carbon on the oxygen site with added hydrogen near the interface of a-HfO₂ on a-In₃GaZn₂O₈, distance from interface 1 into the amorphous In₃GaZn₂O₈: 2.5 Å | HISS (remark: one site in one model; a metastable level in HSE06; the glass itself may hold the carrier; the same calculation in HSE06 missed its lab check) | transition level above valence band of amorphous In3GaZn2O8 (0/-1) 2.22 eV